Formula; Space group; Method; Result
AsKLi6O6; R-3m, rhombohedral; PET-OMAD-S (machine-learned potential); "shear modulus (Hill average) 54.24 GPa; Young's modulus (Hill average) 136.1 GPa; elastic constant C11 161.6 GPa; elastic constant C12 67.68 GPa; elastic constant C13 44.76 GPa; elastic constant C33 196.5 GPa"
ordered Cd0.8Hg0.2S0.2Te0.8; R3m, rhombohedral; PET-OMAD-S (machine-learned potential); "shear modulus (Hill average) 13.58 GPa; Young's modulus (Hill average) 36.82 GPa; elastic constant C11 64.17 GPa; elastic constant C12 32.37 GPa; elastic constant C13 29.66 GPa; elastic constant C33 72.21 GPa"
InPt4Y; F-43m, cubic; PET-OMat-S (machine-learned potential); "shear modulus (Hill average) 56.25 GPa; Young's modulus (Hill average) 150.8 GPa; elastic constant C11 213.3 GPa; elastic constant C12 129.8 GPa; elastic constant C44 68.65 GPa; Poisson's ratio (Hill average) 0.341"
AuCuRb2Se2; C2/m, monoclinic; rev-vdW-DF2; "shear modulus (Hill average) 5.52 GPa; Young's modulus (Hill average) 14.96 GPa; Poisson's ratio (Hill average) 0.354; longitudinal speed of sound in a polycrystal 2.275 km/s; transverse speed of sound in a polycrystal 1.081 km/s"